First-principles data

Calculations on Ge_Si at the Si core of the basal-plane 90° Shockley partial dislocation in hexagonal SiC (P6$_{3}$mc, hexagonal) (4H polytype, Burgers vector 1/3⟨1-100⟩, line along ⟨11-20⟩, glide plane (0001), core structure: glide set, with the single-period reconstruction, one defect per 12.3 Å of line) with r²SCAN yield a distance from Ge to its nearest atom (in the bulk, charge 0) of 1.95 Å, a Löwdin charge of Ge (in the bulk, charge 0) of 0.89 e and a relaxation volume (in the bulk, charge 0) of 3.0 Å³.